Within r²SCAN+rVV10, NiB(010) on top of monoclinic Al$_2$O$_3$(100) (remark: this method failed a lab check: work of separation) is found to have an ideal work of separation (W$_{sep}$) of 0.873 J/m2.

Within r²SCAN+rVV10, Fm-3m K2Te(110) on Fm-3m LiH(100) is found to have an ideal work of separation (W$_{sep}$) of 0.271 J/m2, a shortest interfacial contact distance of 2.84 angstrom and an interface dipole (ID) of -0.422 eV.

Within r²SCAN+rVV10, LiZnN(110) on top of MgB$_7$(010) is found to have an ideal work of separation (W$_{sep}$) of 2.55 J/m2, a shortest interfacial contact distance of 1.49 angstrom and an interface dipole (ID) of -0.0809 eV.

Within r²SCAN+rVV10, Li(110) on top of SrAg$_5$(0001), fit 2 is found to have an ideal work of separation (W$_{sep}$) of 1.69 J/m2, a shortest interfacial contact distance of 2.52 angstrom and a Φ(Li) − Φ(SrAg$_5$) of -0.913 eV.

Fm-3m Al(111) on Fm-3m Cs2ZrCl6(110), fit 2 was studied in r²SCAN+rVV10 (remark: this method failed a lab check: work of separation), where its ideal work of separation (W$_{sep}$) equals 0.168 J/m2.

Within r²SCAN+rVV10, SrZnO$_2$(001) on top of TiO$_2$(110) (P4$_2$/mnm) is found to have an ideal work of separation (W$_{sep}$) of 1.15 J/m2, a shortest interfacial contact distance of 1.90 angstrom and an interface dipole (ID) of -1.84 eV.

hexagonal La(0001) on top of AlGaN$_2$(010) [wurtzite (10-10)] was studied in r²SCAN+rVV10 (remark: this method failed a lab check: work of separation), where its ideal work of separation (W$_{sep}$) equals 2.59 J/m2.

Within r²SCAN+rVV10, La$_2$Hf$_2$O$_7$(110) on top of InTaO$_4$(110) is found to have an ideal work of separation (W$_{sep}$) of 1.59 J/m2, a shortest interfacial contact distance of 2.08 angstrom and an interface dipole (ID) of -1.13 eV.

Sr$_2$SnS$_4$(010) on top of ZnAl$_2$S$_4$(110) was studied in r²SCAN+rVV10, where its ideal work of separation (W$_{sep}$) equals 0.766 J/m2, its shortest interfacial contact distance equals 2.35 angstrom and its interface dipole (ID) equals -1.52 eV.

MgCl$_2$(0001) on top of cubic C(110) was studied in r²SCAN+rVV10, where its ideal work of separation (W$_{sep}$) equals 0.250 J/m2, its shortest interfacial contact distance equals 3.34 angstrom and its interface dipole (ID) equals -0.0520 eV.

TaB(010) on top of Sc$_2$C(01$\bar{1}$1) was studied in r²SCAN+rVV10, where its ideal work of separation (W$_{sep}$) equals 4.93 J/m2, its shortest interfacial contact distance equals 2.09 angstrom and its Φ(TaB) − Φ(Sc$_2$C) equals 1.16 eV.

ZnGeP$_2$(110) on top of CuGaSe$_2$(110) was studied in r²SCAN+rVV10, where its ideal work of separation (W$_{sep}$) equals 1.57 J/m2, its shortest interfacial contact distance equals 2.22 angstrom and its interface dipole (ID) equals 0.142 eV.